DFT results

r2SCAN+U run on Ba3Mn2Ge4O14 (C2) finished: electron density of states mass = 1.7 m_e, effective density of conduction states at 300 K = 5.8e+19 per cm³, distance to the next conduction band of its spin = 0.71 eV, distance to the conduction bottom of the other spin = 1.15 eV, hole mass = 5.8 m_e, hole density of states mass = 8.1 m_e
r2SCAN run on YbO2 (C2/m) finished: electron density of states mass = 16 m_e, effective density of conduction states at 300 K = 1.7e+21 per cm³, distance to the next conduction band of its spin = 0.00 eV, hole mass = 13 m_e, hole density of states mass = 8.7 m_e, effective density of valence states at 300 K = 6.5e+20 per cm³
r2SCAN run on NaB3SeO7 (P21/c) finished: electron density of states mass = 12 m_e, effective density of conduction states at 300 K = 1e+21 per cm³, distance to the next conduction band = 0.00 eV, hole mass = 5.8 m_e, hole density of states mass = 10 m_e, effective density of valence states at 300 K = 8.5e+20 per cm³
r2SCAN run on BTON (P4mm) finished: electron density of states mass = 0.88 m_e, effective density of conduction states at 300 K = 2.1e+19 per cm³, distance to the next conduction band = 1.38 eV, hole mass = 0.98 m_e, hole density of states mass = 6.0 m_e, effective density of valence states at 300 K = 3.7e+20 per cm³
r2SCAN run on Ca3Si8P14 (P21/c) finished: electron density of states mass = 2.6 m_e, effective density of conduction states at 300 K = 1.1e+20 per cm³, distance to the next conduction band = 0.00 eV, hole mass = 0.50 m_e, hole density of states mass = 0.82 m_e, effective density of valence states at 300 K = 1.9e+19 per cm³
r2SCAN+rVV10 run on CsTlSnSe3 (C2/m) finished: electron density of states mass = 1.9 m_e, effective density of conduction states at 300 K = 6.4e+19 per cm³, distance to the next conduction band = 0.26 eV, hole mass = 1.5 m_e, hole density of states mass = 3.8 m_e, effective density of valence states at 300 K = 1.9e+20 per cm³
r2SCAN+rVV10 run on Ba8As5F (I-4) finished: electron density of states mass = 0.56 m_e, effective density of conduction states at 300 K = 1e+19 per cm³, distance to the next conduction band = 0.20 eV, hole mass = 0.84 m_e, hole density of states mass = 2.0 m_e, effective density of valence states at 300 K = 7e+19 per cm³
r2SCAN run on Sr2CeZnS5 (Cmc21) finished: electron density of states mass = 29 m_e, effective density of conduction states at 300 K = 3.9e+21 per cm³, distance to the next conduction band = 0.00 eV, hole mass = 1.3 m_e, hole density of states mass = 1.8 m_e, effective density of valence states at 300 K = 6.3e+19 per cm³
r2SCAN+rVV10 run on La2WTe6O18 (P3c1) finished: electron density of states mass = 3.3 m_e, effective density of conduction states at 300 K = 1.5e+20 per cm³, distance to the next conduction band = 0.00 eV, hole mass = 3.8 m_e, hole density of states mass = 4.8 m_e, effective density of valence states at 300 K = 2.6e+20 per cm³
r2SCAN run on Nb2Co2AlSb (I-42d) finished: electron density of states mass = 0.72 m_e, effective density of conduction states at 300 K = 1.5e+19 per cm³, distance to the next conduction band = 0.00 eV, hole mass = 0.66 m_e, hole density of states mass = 1.1 m_e, effective density of valence states at 300 K = 3e+19 per cm³
r2SCAN+rVV10 run on Na3CeAc2Se6 (C2/m) finished: electron density of states mass = 17 m_e, effective density of conduction states at 300 K = 1.8e+21 per cm³, distance to the next conduction band of its spin = 0.00 eV, hole density of states mass = 23 m_e, effective density of valence states at 300 K = 2.7e+21 per cm³, distance to the next valence band of its spin = 1.43 eV
r2SCAN+U run on GaAl2VO6 (R3) finished: electron density of states mass = 12 m_e, effective density of conduction states at 300 K = 1.1e+21 per cm³, distance to the next conduction band of its spin = 1.11 eV, hole mass = 9.2 m_e, hole density of states mass = 11 m_e, effective density of valence states at 300 K = 9.7e+20 per cm³
r2SCAN run on SrLa2F8 (Cm) finished: electron density of states mass = 49 m_e, effective density of conduction states at 300 K = 8.6e+21 per cm³, distance to the next conduction band = 0.00 eV, hole mass = 2.9 m_e, hole density of states mass = 6.8 m_e, effective density of valence states at 300 K = 4.4e+20 per cm³
r2SCAN run on Rb3PdF6 (P21/c) finished: electron density of states mass = 4.9 m_e, effective density of conduction states at 300 K = 2.7e+20 per cm³, distance to the next conduction band of its spin = 0.00 eV, hole density of states mass = 23 m_e, effective density of valence states at 300 K = 2.7e+21 per cm³, distance to the next valence band of its spin = 0.00 eV
r2SCAN+U run on Cs2NiPuO6 (C2/m) finished: electron density of states mass = 7.2 m_e, effective density of conduction states at 300 K = 4.9e+20 per cm³, distance to the next conduction band of its spin = 0.12 eV, distance to the conduction bottom of the other spin = 1.02 eV, hole mass = 11 m_e, hole density of states mass = 6.0 m_e
r2SCAN+rVV10 run on SrCaTeSe (R3m) finished: electron density of states mass = 0.97 m_e, effective density of conduction states at 300 K = 2.4e+19 per cm³, distance to the next conduction band = 2.17 eV, hole mass = 0.66 m_e, hole density of states mass = 1.0 m_e, effective density of valence states at 300 K = 2.7e+19 per cm³
r2SCAN+rVV10 run on RbLiPuCl5 (C2/c) finished: electron density of states mass = 11 m_e, effective density of conduction states at 300 K = 9.5e+20 per cm³, distance to the next conduction band of its spin = 0.00 eV, distance to the conduction bottom of the other spin = 1.62 eV, hole density of states mass = 18 m_e, effective density of valence states at 300 K = 1.9e+21 per cm³
r2SCAN+rVV10 run on Cs2OsCl5F (I4mm) finished: electron density of states mass = 21 m_e, effective density of conduction states at 300 K = 2.5e+21 per cm³, distance to the next conduction band of its spin = 0.00 eV, hole mass = 3.1 m_e, hole density of states mass = 4.0 m_e, effective density of valence states at 300 K = 2e+20 per cm³
r2SCAN+rVV10 run on Tl4HfS4 (P-1) finished: electron density of states mass = 1.0 m_e, effective density of conduction states at 300 K = 2.6e+19 per cm³, distance to the next conduction band = 0.25 eV, hole mass = 1.8 m_e, hole density of states mass = 2.8 m_e, effective density of valence states at 300 K = 1.2e+20 per cm³
r2SCAN+rVV10 run on C10H8BrN3O2 (P-1) finished: electron density of states mass = 11 m_e, effective density of conduction states at 300 K = 8.9e+20 per cm³, distance to the next conduction band = 0.01 eV, hole mass = 6.0 m_e, hole density of states mass = 8.9 m_e, effective density of valence states at 300 K = 6.6e+20 per cm³
r2SCAN+rVV10 run on chromic anhydride (P21/c) finished: electron density of states mass = 3.7 m_e, effective density of conduction states at 300 K = 1.8e+20 per cm³, distance to the next conduction band = 0.00 eV, hole mass = 15 m_e, hole density of states mass = 22 m_e, effective density of valence states at 300 K = 2.6e+21 per cm³
r2SCAN+rVV10 run on RbIO2Cl2 (Cmcm) finished: electron density of states mass = 3.8 m_e, effective density of conduction states at 300 K = 1.8e+20 per cm³, distance to the next conduction band = 0.08 eV, hole mass = 5.6 m_e, hole density of states mass = 13 m_e, effective density of valence states at 300 K = 1.2e+21 per cm³
r2SCAN+rVV10 run on Rb4KTl3Cl8 (R-3m) finished: electron density of states mass = 0.57 m_e, effective density of conduction states at 300 K = 1.1e+19 per cm³, distance to the next conduction band = 0.44 eV, hole mass = 4.8 m_e, hole density of states mass = 11 m_e, effective density of valence states at 300 K = 8.7e+20 per cm³
r2SCAN+U+rVV10 run on CrHP2O7·7H2O (P-1) finished: electron density of states mass = 11 m_e, effective density of conduction states at 300 K = 9.4e+20 per cm³, distance to the next conduction band of its spin = 0.00 eV, distance to the conduction bottom of the other spin = 0.56 eV, hole mass = 33 m_e, hole density of states mass = 12 m_e